Calculations on gallium aluminum nitride (Ga$_5$Al$_3$N$_8$) (Cm) (Cm-type order, 50% pairs of dissimilar atoms) with DFT-PBEsol yield a lattice parameter a of 10.24 Å, a unit-cell edge length b of 6.309 Å, a lattice constant c of 7.487 Å, a ρ$_{calc}$ of 5.097 g cm⁻³, an average nearest-neighbour interatomic distance of 1.913 Å and a β angle of the conventional unit cell of 133.1 degrees.